LDA on rescaled PBEsol geometries gives the step edge parallel to [-12-10] between (10-10) terraces of Co (P6_3/mmc) ((20-21) vicinal slab, no reconstruction, step height 1 layer, terrace width 7.9 Å, short first interlayer spacing on the terrace, lowest-energy step-edge termination (PBEsol), minimum coordination number 8 at Co) (remark: such dipoles came out smaller than the few measured ones) a step dipole moment per period (positive if it lowers the work function) of -0.028 D.
RPBE on rescaled PBEsol geometries predicts that the step along the [01-1] direction, of the type produced by an offcut toward (111), on the (211)-oriented surface of W (Im-3m) (no reconstruction, monolayer-high, from the (533) vicinal surface with 14.6 Å wide terraces) (remark: rough, as it depends on the slab's thickness; such dipoles came out smaller than the few measured ones) has a step dipole moment per period (positive if it lowers the work function) of 0.158 D.
RPBE on rescaled PBEsol geometries gives the loosely packed step along the [11-2] direction on the (111) facet of NiSi2 (CaF2 type, unreconstructed, intact Si-Ni-Si terrace layer, step height 1 layer, vicinal plane (375), terrace width 9.5 Å, 3rd lowest-energy edge (PBEsol, midpoint μ), min. CN = 4 at Ni, ΔN_Si = −1 per period vs. bulk + terraces) (remark: rough, as it depends on the slab's thickness; such dipoles came out smaller than the few measured ones) a step dipole moment per period (positive if it lowers the work function) of 0.061 D.